Calculated properties

Task: estimate the r²SCAN shifted to the HSE06 gap result for cubic Cu3LiK4F12 (Im-3m).
Answer: absorption coefficient at 589 nm from direct transitions 30 per μm

Task: estimate the r²SCAN+U+rVV10 shifted to the HSE06 gap result for monoclinic Fe2KI8 (C2/m).
Answer: absorption coefficient at 589 nm from direct transitions 18 per μm

Task: estimate the r²SCAN+rVV10 shifted to the HSE06 gap result for triclinic NpAgLi2Cl8 (P-1).
Answer: absorption coefficient at 589 nm from direct transitions 12 per μm

Task: estimate the r²SCAN+rVV10 shifted to the HSE06 gap result for orthorhombic ZrI2Cl (Amm2).
Answer: absorption coefficient at 589 nm from direct transitions 17 per μm

Task: estimate the r²SCAN shifted to the HSE06 gap result for monoclinic NpAgLiO5 (C2/c).
Answer: absorption coefficient at 589 nm from direct transitions 12 per μm

Q: What does r²SCAN shifted to the HSE06 gap give for LiSr3TcO6 (R-3c)?
A: The absorption coefficient at 589 nm from direct transitions is 17 per μm.

Task: estimate the r²SCAN+rVV10 shifted to the HSE06 gap result for monoclinic PaPdBr6 (C2/m).
Answer: absorption coefficient at 589 nm from direct transitions 29 per μm

Task: estimate the r²SCAN+rVV10 shifted to the HSE06 gap result for ZrTeS4 (Pmn21).
Answer: absorption coefficient at 589 nm from direct transitions 18 per μm